| crystal | space group | method | electrons per atom (filled shells, Cs 5p) | band centre from the valence band top (filled shells, Cs 5p) [eV] | electrons per atom (filled shells, Pu 6d) | electrons per atom (filled shells, Pu 5f) | band centre from the valence band top (filled shells, Pu 5f) [eV] | electrons per atom (filled shells, Br 4p) |
|---|---|---|---|---|---|---|---|---|
| Br₂Cl₆CsPu | P-1, triclinic | r2SCAN+U | 6.0 | -6.49 | 2.4 | 4.8 | -2.25 | 5.0 |